{"compound": "YMg2Cr3S8", "space_group": "R-3m", "method": "Boltzmann equation in r2SCAN", "remark": "without scattering by spins", "κph anisotropy ratio (max/min, 300 K, r2SCAN-BTE)": 1.09, "lattice thermal conductivity along the least conductive direction at room temperature (BTE, r2SCAN) [W/m·K]": 11.24, "average κL (r2SCAN, 300 K) [W/m·K]": 11.6}